Compound & Symmetry & Case & Method & Mean atomic volume [Å³/atom] \\
\hline
NiAs-type NiBi & - & - & TPSS & 19.2 \\
KLaSiS$_{4}$ & P2$_{1}$/m, #11 & ε$_{biax}$ = +1.2% in the (001) plane & GGA-PBEsol & 25.5 \\
MnFePd$_{6}$ & P4/mmm, #123 & - & MACE-MPA-0 (machine-learned potential) & 15.1 \\
HfTi$_{3}$Ge$_{2}$Si$_{6}$ & P2, #3 & ε$_{biax}$ = +0.75% in the (001) plane & MACE-MPA-0 (machine-learned potential) & 15.3 \\